Simulation summary

Zr2Zn2GaAl (space group P-6m2), (11-20) surface, 8.5 Å film by r²SCAN-L => work function 4.4 eV
CoRh2Sb (space group I4/mmm, No. 139) by PBEsol+SOC => calculated band gap 0.0 eV
Ir4La2MgSi3 (space group C222, No. 21), Ni substitutional on Ir (NiIr) (site 2 of 3), site fraction 1/12 by PBEsol => density of states within about 0.4 eV of the Fermi level 0.574 states/eV per atom
HgSe2Te (space group C2/m, No. 12), two-dimensional (2D) nanosheet, 3 ML by HSEsol => electron affinity 4.2 eV
MoO2Sc (space group R-3m, No. 166) by PBEsol => volume 12 Å³/atom
FeIr4Rh3 (space group C2/m, No. 12), (010) facet, 4.0 Å thick layer by PET-OMat-S (machine-learned potential) => surface energy 2.6 J/m2
ordered PbS0.75Te0.25 (space group Pm, No. 6), Bi substitutional on Pb (BiPb) (site 1 of 4), site fraction 1/16 by rVV10 => substitution energy 0.8 eV
HfSiTa (space group P4/nmm, No. 129), (100) facet, 7.6 Å thick layer by HISS => calculated band gap 0.0 eV
SrLaAs2O8 (space group I-4), neutral Sr interstitial, 24-atom cell, from the pure elements by PBEsol => formation energy -4.6 eV
cubic Laves phase Co2Ti by r²SCAN-L => density of states within about 0.4 eV of the Fermi level 1.407 states/eV per atom
PtPd3Ni4 (space group C2/m) by BEEF-vdW (remark: doubtful: the average over energy may be far from the value at the Fermi level itself, and can even change the other way) => spin polarisation near the Fermi level -57.03 %
AuLa2Si2Zn (space group P-6m2, No. 187), (11-20) facet, 6.4 Å thick layer by r2SCAN => surface energy 1.3 J/m2
ordered Hf0.5Ti1.5CN (space group R3m, No. 160) by optB86b-vdW => density of states within about 0.2 eV of the Fermi level 0.336 states/eV per atom
AuMg6Zn (space group C2/m, No. 12), Pt substitutional on Au (PtAu), site fraction 1/4 by MS-B86bl => density of states within about 0.4 eV of the Fermi level 0.321 states/eV per atom
VAlF5 (space group Immm) by HSE06 => calculated band gap 4.3 eV
InScZr (space group I4mm, No. 107) by PBEsol => bulk modulus 86 GPa
As2CdRb2Sr (space group P-4m2, No. 115), neutral Cd antisite on the Sr site (CdSr), 24-site supercell by HSE06 => calculated widest gap near the Fermi level 0.930 eV, calculated gap between filled and empty levels 0.930 eV
Al5Ga2P7 (space group Imm2, No. 44) by vdW-DF3-opt1 => calculated widest gap near the Fermi level 1.457 eV, calculated gap between filled and empty levels 1.457 eV
Cd6S2SeTe3 (space group P3m1, No. 156), neutral Se antisite on the Te site (SeTe) (site 2 of 3), 36-atom supercell, elemental reference states by PBEsol => formation energy -0.5 eV
Ba3SSe2 (space group C2/c, No. 15), As substitutional on S (AsS), site fraction 1/6 by r2SCAN => net spin moment of the cell 1 μB
CaF5Mn (space group C2/c, No. 15), Cd substitutional on Ca (CdCa), site fraction 1/4 by HSE06 (remark: not the ground state) => calculated gap between filled and empty levels 2.850 eV, net spin moment of the cell 16 μB, largest spin moment on one atom 3.762 μB
La2STe2 (space group Cmc21, No. 36), (110) facet, 8.7 Å thick layer by revTPSS (remark: doubtful: it includes the strain energy of another functional's geometry) => surface energy 0.7 J/m2
AsFe2Ni (space group I-4, No. 82), (100) facet, 9.1 Å thick layer by optB88-vdW => work function 4.3 eV
FeSc4Zn3 (space group P4/mmm, No. 123), (110) facet, 6.8 Å thick layer by HSE06 (remark: doubtful) => work function 3.8 eV